Computed values

AlBr2Cl* dissociation to AlBr2* + Cl* on the Al3Sc(111) surface exposing both Al and Sc by harmonic transition-state theory on r2SCAN+rVV10//rev-vdW-DF2 (remark: the same calculation in rev-vdW-DF2 missed its lab check on barriers) → log10 of the forward rate constant in s⁻¹ (200 °C) 9.8, log10 of the forward rate constant in s⁻¹ (300 °C) 10.3, log10 of the forward rate constant in s⁻¹ (400 °C) 10.6, log10 of the backward rate constant in s⁻¹ (300 °C, per site at unit coverages) 9.1, log10 of the reaction probability per collision from the gas (300 °C) 0.0